r2SCAN gives the (10-10) surface plane of scandium zinc nitride Sc<sub>3</sub>ZnN [R-3c] (3.5-Å-thick slab) a work function of 2.9 eV. mBEEF predicts that a neutral Zr vacancy in a sheet of Zr2TaS6 (27-atom cell) (remark: doubtful) has a work function of 7.0 eV.